interstitial H near the polar-face SiO₂/4H-SiC interfaces, model 3, 2.3 Å into the 4H-SiC from interface 2, the C face, (000-1), of 4H-SiC against SiO2, bonded to 1 C at charge +1, bonded to 3 Si at charge -1 by DFT (r2SCAN) (remark: one site in one model; its depth differs with its charge; the same calculation in HSE06 missed its lab check) => position of the +1/-1 charge transition level relative to the valence-band maximum of 4H-SiC 1.73 eV